Computed values

Calculations on Ag₃SF₂ (space group Immm) with PET-MAD-S 1.6 (machine-learned potential) yield a bulk modulus of 78 GPa.

With PET-OMat-S (machine-learned potential), we obtain for Ge5S6 (space group C2/m) a bulk modulus of 36 GPa.

With GGA-PBEsol, we obtain for MgRh₂Si (space group Cmcm) a bulk modulus of 155 GPa.

With r²SCAN, we obtain for V₃Mn₂ReCo₃Pt₃ (space group P1̄) (remark: doubtful) a bulk modulus of 182 GPa.